Simulation summary

Calculations on Y2Mn2CoNiGe4 in No. 21 with HSE06 (remark: doubtful: the cell isn't fully relaxed) yield a calculated band gap of 0.00 eV.

With PBEsol, we obtain for V5W3 in No. 65 (on the lattice of Ta5W3) a calculated band gap of 0.00 eV.

With PET-OMAD-S (machine-learned potential), we obtain for TaW7 in No. 123 (remark: without LO-TO splitting) a highest zone-center phonon frequency of 209 cm⁻¹.

Calculations on carbon dioxide (CO2) in No. 20 with PBEsol yield a lowest optical phonon at the zone centre (negative if imaginary) of -114.8 cm⁻¹, a mean electronic relative permittivity of 3.232 and a long-wavelength refractive index (mean over directions) of 1.798. Experiment gives CO2 (cubic) a refractive index of 1.4 (at 589 nm, solid CO2).

Calculations on CrFe4Ni in F-43m with r2SCAN (remark: without LO-TO splitting) yield a highest zone-center phonon frequency of 434 cm⁻¹.

With PET-OMat-S (machine-learned potential), we obtain for RbSnP in P3m1 an elastic constant C44 of 11.60 GPa, a Poisson's ratio (Hill average) of 0.260, a longitudinal speed of sound in a polycrystal of 3.389 km/s, a transverse speed of sound in a polycrystal of 1.931 km/s and an elastic Debye temperature of 200.0 K.

Calculations on Cs2AuF in No. 166 with r²SCAN-L yield a volume of 35.7 Å³ per atom.

Calculations on GaAl3N2As2 in P3m1 with HSE06 (remark: without LO-TO splitting) yield a highest zone-center phonon frequency of 712 cm⁻¹.

Calculations on CuAlI4 in No. 82 with PBEsol yield a lattice constant a of 6.147 Å, a lattice constant c of 11.31 Å, a density of 4.651 g/cm³ and a mean distance to the nearest neighbour of 2.565 Å.

Calculations on CaY2SnO6 in R3 (+3% biaxial strain in the (10-10) plane) with GW (G₀W₀@PBE) yield a calculated smallest direct gap of 5.087 eV.

Calculations on Ag2SiSe3 in P21/c with HSE06 yield a calculated band gap of 1.72 eV.

Calculations on CaGa2Te4 in Cccm with DSH yield a calculated band gap of 1.26 eV.